Crystal, Case, Functional, Minimum P-Hf distance between adsorbate P and surface Hf [Å], Largest adsorption-induced change in P-H bond length [Å]
"adsorption system of PH3 on hydroxylated HfO2(-111) (monoclinic phase), 2.3 terminal and 2.3 bridging OH nm^-2", "undissociated, 0.76 molecules/nm²", r²SCAN+rVV10, 2.88, -0.012